Calculated properties

AlB2-type scandium diboride by DFT-r2SCAN => theoretical band-gap energy 0.00 eV; vs experimental value: band gap = 0 eV (a metal, no gap)